Simulation summary

the reaction CHCHCHC* → CCHCHC* + H* on Si-terminated hexagonal MoSi2(10-11) by harmonic transition-state theory on optB88-vdW//rev-vdW-DF2 (remark: the same calculation in rev-vdW-DF2 missed its lab check on barriers; the surface itself rearranges; a much lower path may exist) -> log10 of the forward rate constant in s⁻¹ (200 °C) 4.4, log10 of the forward rate constant in s⁻¹ (300 °C) 6.0, log10 of the forward rate constant in s⁻¹ (400 °C) 7.2, log10 of the backward rate constant in s⁻¹ (300 °C, per site at unit coverages) 5.4
magnesium oxide (MgO), substitutional lithium on the magnesium site next to substitutional fluorine on the oxygen site, in its lowest form at each charge by hybrid DFT (HSE06) (remark: not checked against measurements) -> relaxation volume (charge 0) 0.2 Å³, slope of the formation energy with tensile biaxial strain in the (001) plane (charge 0, minimum over orientations) -12 meV/%, slope of the formation energy with tensile biaxial strain in the (001) plane (charge 0, maximum over orientations) 1 meV/%, slope of the formation energy with tensile strain under uniaxial stress along [110] (charge 0, minimum over orientations) -6 meV/%, slope of the formation energy with tensile strain under uniaxial stress along [110] (charge 0, maximum over orientations) 1 meV/%
aqueous conversion of [Au(C3H2O4)2]⁻ (square planar, singlet, ligand bound by 4 carboxyl O) to [Au(C3H2O4)(C3H3O4)(OH)]⁻ (square planar, singlet, ligand bound by 3 carboxyl O, protonated at carboxyl O), balanced by liquid water; ligand, in any protonation state: malonate by r2SCAN-D4/SMD//B3LYP-D4 with no outer waters (remark: not checked against measurements) -> standard Gibbs energy change at 25 °C 9.9 kJ/mol
bare (0001)-oriented ruthenium surface, C atom (in C6H6N; bonded to H and 2 C, and to Ru of the surface; C-C 1.43 to 1.44 Å, C-surface Ru 2.17 Å; one of 3 alike) of the adsorbed product of the step aniline → NHPh* + H* (aniline dissociates at a bond to H), coverage 0.99 per nm² by PBEsol ΔSCF on r2SCAN+rVV10 geometries (remark: not checked against measurements; the product may have lower forms) -> core-level C 1s binding-energy shift (relative to C bonded to H and 2 C in gaseous aniline, C-C 1.39 to 1.40 Å, after adding the adsorbate-free surface's work function) -0.50 eV
3.0×10²¹ cm⁻³ Be-doped SiC (polytype 4H, P63mc, C-site dopant fraction 6.25%), periodic array of neutral dopants, site beside 4 Si (quasi-cubic), at the undoped r2SCAN lattice, site symmetry 3m, no spin-orbit coupling by TASK on r2SCAN geometries (remark: not checked against measurements; another form is close in energy, and other methods may prefer it; the valence band edge is ill-defined) -> theoretical mean energy of the majority-spin Be p level in the gap (above the valence band edge) 0.75 eV, theoretical bottom of the majority-spin Be p level in the gap (above the valence band edge) 0.13 eV, theoretical top of the majority-spin Be p level in the gap (above the valence band edge) 1.13 eV, filling of the majority-spin Be p level in the gap 97 %, share on Be of the majority-spin Be p level in the gap 29 %
gas-phase protonolysis NiCl<sub>2</sub> + (CH<sub>3</sub>)<sub>3</sub>CNH<sub>2</sub> → Ni((CH<sub>3</sub>)<sub>3</sub>CNH)Cl + HCl by PW6B95-D3(BJ)//ωB97X-D3(BJ) (remark: the same calculation in ωB97M-V missed its lab check on transition metals' reaction enthalpies) -> reaction enthalpy at 298 K 57.5 kJ/mol
Si<sub>36</sub>O<sub>75</sub>H<sub>6</sub> model of amorphous SiO<sub>2</sub> with a 1:6 OH-to-Si ratio, reaction Si-OH + HBr → Si-Br + H2O of one molecule with one Si-OH bond, mean over 3 typical bonds by rev-vdW-DF2 on r2SCAN+rVV10 geometries (remark: barely checked against measurements; the glass is a bond-switching model; probably about 0.2 eV too low, to judge by coupled cluster on molecules; a higher saddle may lie on the way; at some sites a higher saddle may lie on the way) -> activation barrier (from the molecule's lowest state beside the bond) 0.99 eV
amorphous indium gallium zinc oxide with an atomic ratio of In:Ga:Zn = 3:2:1, O atom (bonded to 2 In and 1 Ga; 3.35 Å from the defect) at an O vacancy (charge +2; the missing O was bonded to 1 In, 2 Ga and 1 Zn; nearest metals In at 2.3 Å, Zn at 2.4 Å, Ga at 2.6 Å, Ga at 2.7 Å and Ga at 3.1 Å) by LAK on r2SCAN geometries (remark: such values missed their lab check; a learned potential made the glass) -> quadrupole coupling C_Q of ¹⁷O -3.13 MHz
Si–N bond hydrolysis of the Si₃N₄ cluster model Si(NHSiH<sub>3</sub>)<sub>2</sub>F–NHSiH<sub>3</sub> in water, assisted by CH₃COOH, 3 further explicit waters, etchant at 1 mol/L, an alternative to the lowest path found, associative path by ωB97M-V/SMD//B3LYP-D4 (remark: this method missed its lab check; ωB97M-V's Si-N barriers are far below those from measured etch rates) -> Gibbs energy barrier at 25 °C (largest rise from the reactants or any minimum reached first) 53.1 kJ/mol
amorphous In-Zn mixed oxide with a molar In-to-Zn ratio of 5:1, In atom (bonded to 5 O; 3.07 Å from the defect) at interstitial H (charge -1; as a hydroxyl; nearest metals Zn at 2.5 Å, Zn at 2.7 Å, In at 2.8 Å, In at 2.8 Å and In at 2.9 Å) by DFT (r2SCAN) (remark: not checked against measurements; a learned potential made the glass; it may ionize in a larger cell; metals trap two of the electrons, and in HSE06 such forms are almost never as stable as charge +1; without the cell's charged background, about 0.2 eV higher per unit of positive charge; with the core hole its sign may differ) -> initial-state In 1s binding-energy shift (relative to its element's mean in the defect-free film) 0.12 eV, initial-state In 1s binding-energy shift (relative to the same atom without the defect) 0.12 eV
ordered Ga<sub>0.875</sub>Al<sub>0.125</sub>As (F-43m, cubic), substitutional rhenium on the aluminum site, an ordered alloy by DD-RSH-CAM -> highest stable charge 1 e
gaseous CrS3, name: chromium trisulfide by G0W0@ωB97X-D3(BJ)//ωB97X-D3(BJ) (remark: not checked against measurements; spin-contaminated) -> binding energy of occupied level 1 (counted from the highest, with levels of like energy grouped) 9.5 eV, binding energy of occupied level 2 (counted from the highest, with levels of like energy grouped) 9.9 eV, binding energy of occupied level 3 (counted from the highest, with levels of like energy grouped) 10.2 eV, binding energy of occupied level 4 (counted from the highest, with levels of like energy grouped) 10.7 eV, binding energy of occupied level 5 (counted from the highest, with levels of like energy grouped) 10.8 eV, binding energy of occupied level 6 (counted from the highest, with levels of like energy grouped) 11.2 eV
wurtzite ZnO (P63mc), Ag on Zn's site next to Ga on Zn's site, charge +1, spin 1/2, about C1 symmetry by DD-PBE0 on HSE06 geometries -> net spin on all the Ag atoms 0.44 electrons, net spin on all the Ga atoms 0.00 electrons, net spin on all the O atoms 0.55 electrons, net spin on all the Zn atoms 0.02 electrons
monoclinic hafnium oxide (P2<sub>1</sub>/c, monoclinic), oxygen vacancy next to substitutional niobium on the hafnium site, charge +1, on the O site with 4 Hf at 2.14 to 2.25 Å by DFT (r2SCAN) (remark: the vacancy's electrons may be shared out unevenly) -> Bader charge of O (one atom 2.0 Å from the defect's centre) -1.28 e, Bader charge of O (one atom 2.1 Å from the defect's centre) -1.34 e, Bader charge of O (one atom 2.2 Å from the defect's centre) -1.35 e, Bader charge of O (one atom 2.4 Å from the defect's centre) -1.23 e, Bader charge of Hf (mean over 2 atoms 2.7 Å from the defect's centre) 2.52 e, Bader charge of O (one atom 2.7 Å from the defect's centre) -1.32 e
amorphous indium gallium zinc oxide with an atomic ratio of In:Ga:Zn = 4:1:1, O atom (bonded to 2 In and 1 Zn; 1.89 Å from the defect) at interstitial H (charge -1; as a hydroxyl; nearest metals In at 2.5 Å, In at 2.5 Å, Zn at 2.5 Å, In at 2.8 Å and In at 3.0 Å) by DFT (r2SCAN) (remark: not checked against measurements; a learned potential made the glass; metals trap two of the electrons, and in HSE06 such forms are almost never as stable as charge +1; includes a lasting rearrangement of the glass; without the cell's charged background, about 0.2 eV higher per unit of positive charge; with the core hole its sign may differ) -> initial-state O 1s binding-energy shift (relative to its element's mean in the defect-free film) 0.02 eV, initial-state O 1s binding-energy shift (relative to the same atom without the defect) 0.24 eV
iridium (Ir) (Fm-3m, cubic), pair of substitutional titanium (replacing iridium) and interstitial hydrogen atoms, 108-site supercell, 1.85 Å apart, sharing 3 host neighbours, H beside 3 Ir by RPBE on rescaled r2SCAN geometries (remark: not checked against measurements) -> binding energy (positive if they attract) 0.010 eV
amorphous Ga-Zn mixed oxide with a molar Ga-to-Zn ratio of 2:1, 14 O atoms (those within 4 Å of the defect) at an O vacancy (charge +2; the missing O was bonded to 2 Ga and 2 Zn; nearest metals Ga at 2.1 Å, Ga at 2.3 Å, Zn at 2.4 Å, Zn at 2.7 Å and Ga at 3.6 Å) by DFT (r2SCAN) (remark: not checked against measurements; a learned potential made the glass; without the cell's charged background, about 0.2 eV higher per unit of positive charge) -> mean initial-state O 1s binding-energy shift (relative to the same atoms without the defect) 0.32 eV
bare Co(0001), band of the in-plane vibration of H bonded to three Co (2 modes per cell) at the reacting site after the step aniline → NHPh* + H* (aniline dissociates at a bond to H), 0.8 nm² cell by rev-vdW-DF2 (remark: not checked against measurements; the product may have lower forms) -> infrared intensity (per cell, field normal to the surface) 0.1 km/mol
beta-gallium oxide, substitutional carbon on the oxygen site next to substitutional beryllium on the gallium site, in its lowest form at each charge by DD-r2SCAN (remark: the pair may not be bound; not checked against measurements) -> transition level above valence band (+1/-1) 3.86 eV, pressure coefficient of the transition level's height above the valence band (+1/-1) -13 meV/GPa, pressure coefficient of the transition level's depth below the conduction band (+1/-1) 58 meV/GPa
V_O near the SiO<sub>2</sub>/Si(111) interface, 3.3 Å into the amorphous SiO2 from interface 1, at a site bonded to 2 Si, Fermi level at the VBM of Si, against O2 molecules by HISS (remark: one site in one model; not checked against measurements) -> formation energy (charge 0) 5.31 eV
α-alumina, substitutional nitrogen on the oxygen site next to substitutional germanium on the aluminum site, charge -1, spin 1/2, about C1 symmetry, nucleus: Al with 6 O at 1.84 to 2.00 Å, 3.42 Å from the atom with the most spin by hybrid DFT (HSE06) (remark: this charge is never the stable one; the isotropic part lacks core polarization) -> isotropic ²⁷Al hyperfine coupling a 13.2 MHz, axial ²⁷Al hyperfine coupling b (A∥ = a + 2b) 1.21 MHz
gas-phase conversion of WCl<sub>3</sub>I<sub>3</sub> to WCl<sub>2</sub>I<sub>4</sub> via protonolysis by HI with release of HCl by PW6B95-D3(BJ) on a saddle from the learned potential OrbMol-v2 (remark: not checked against measurements; DFT didn't confirm this saddle) -> transition-state electronic energy relative to the separated reactants (singlet path) 82.4 kJ/mol
ligand redistribution WBr5(g) + AlCl3(g) → WBr4Cl(g) + AlBrCl2(g) by ωB97X-D3(BJ) -> reaction entropy at 298 K and 1 bar 11.0 J/(mol K), zero-point contribution to the reaction enthalpy 0.3 kJ/mol
gaseous ZnCpMe, name: (cyclopentadienyl)(methyl)zinc by binary-encounter-Bethe (BEB) theory on G0W0 levels//ωB97X-D3(BJ) (remark: this method missed its lab check) -> peak total electron-impact ionization cross section 18.0 Å²
reaction Rh(CH2CHCHCH2)(Cp)* + O* → Rh(CH2CHCHCH)(Cp)* + OH* on Rh(100) by harmonic transition-state theory on RPBE//rev-vdW-DF2 (remark: an adsorbate's ring lies on the surface, and has nearly left its metal) -> log10 of the forward rate constant in s⁻¹ (200 °C, per site at unit coverages) -0.3, log10 of the forward rate constant in s⁻¹ (300 °C, per site at unit coverages) 1.7, log10 of the forward rate constant in s⁻¹ (400 °C, per site at unit coverages) 3.2, log10 of the backward rate constant in s⁻¹ (300 °C, per site at unit coverages) -0.4
dangling bond of N3≡Ga• type near the SiO<sub>2</sub> interface with both polar faces of Al<sub>0.25</sub>Ga<sub>0.75</sub>N, 0.6 Å into the Al0.25Ga0.75N from interface 1, the metal face, (0001), of Al0.25Ga0.75N against SiO2, total charge 0, reaction: among the atoms of Ga-H + HF, a step that breaks Ga-H and O-H and forms Al-F, Ga-O, Ga-O and H-H by RPBE (remark: one path at one site in one model; may include a change elsewhere in the stack; not checked against measurements) -> reaction energy (final less initial state) 0.34 eV
(111)-oriented silicon with hydrogen surface termination outside the reaction site, band of the Si-Si stretch of SiH2 bonded to two Si (mixed with the Si-Si stretch of SiH3 bonded to Si; one mode per cell) at the reacting site after the step Si2H6(g) → Si2H5* + H* (at two neighbouring top atoms (bare Si and bare Si)), 1.2 nm² cell by r2SCAN+rVV10 (remark: the product may have lower forms) -> harmonic wavenumber 474 cm-1, harmonic wavenumber with D in place of H 445 cm-1
hydroxylated monoclinic ZrO2(-111), with 4.5 bridging OH per nm², Cl atom (in Cl2Hf; bonded to Hf, and to Zr of the surface) of the adsorbed product of the step O-H* + O-HfCl3* → (O)2HfCl2* + HCl (earlier: HfCl4 binds at O-H and loses Cl as HCl), coverage 0.75 per nm² by r2SCAN ΔSCF on r2SCAN+rVV10 geometries (remark: not checked against measurements; the product may have lower forms) -> core-level Cl 2p3/2 binding-energy shift (relative to Cl bonded to Hf in gaseous HfCl4) -2.92 eV, initial-state part of the Cl 2p3/2 shift (relative to Cl bonded to Hf in gaseous HfCl4) -1.70 eV, final-state (screening) part of the Cl 2p3/2 shift (relative to Cl bonded to Hf in gaseous HfCl4) -1.22 eV
hydrogenated a-SiC containing 42 atom % H (Si<sub>40</sub>C<sub>44</sub>H<sub>60</sub> supercell), reaction Si-C + H2S → Si-SH + H-C of one molecule with one Si-C bond, lowest found in a search over such bonds by r2SCAN on r2SCAN+rVV10 geometries (remark: the same calculation in r2SCAN+rVV10 missed its lab check on reaction energies; the glass is a bond-switching model) -> reaction energy (from the free gas and the empty glass, negative if favourable) -0.71 eV
tetragonal BaTiO<sub>3</sub>(001) thin film (space group P4mm) with platinum (001) top and bottom electrodes shorted together, 17 cation planes thick, ending in BaO, fcc Pt strained to fit the film, abrupt single-domain model, with La in place of all the outermost cations at its top interface, polarized away from the top interface by RPBE on r2SCAN+rVV10 geometries (remark: not checked against measurements) -> shift of the top interface's electron barrier from the stoichiometric interface's 0.42 eV
amorphous In-Ga oxide (In:Ga = 2:1), Ga atom (bonded to 5 O; 3.71 Å from the defect) at an O vacancy holding one H (charge -1; as H on metal; the missing O was bonded to 2 In and 2 Ga; nearest metals In at 1.9 Å, Ga at 1.9 Å, Ga at 2.1 Å, In at 2.6 Å and Ga at 3.5 Å) by HSE06 on r2SCAN geometries (remark: such values missed their lab check; a learned potential made the glass; metals trap two of the electrons, and in HSE06 such forms are almost never as stable as charge +1) -> quadrupole coupling C_Q of ⁷¹Ga 28.0 MHz
α-cristobalite SiO<sub>2</sub>(101) surface with 4.9 single silanol groups per nm², band of the O-H stretch of OH bonded to Ru and Si (one mode per cell) at the reacting site after the step O-Ru(C5H5)* + HCOOH → O-Ru(O2CH)* + CpH (earlier: RuCp2 binds at O-H and loses Cp as CpH), 1.6 nm² cell by r2SCAN+rVV10 (remark: not checked against measurements; the product may have lower forms) -> infrared intensity (per cell, field normal to the surface) 37 km/mol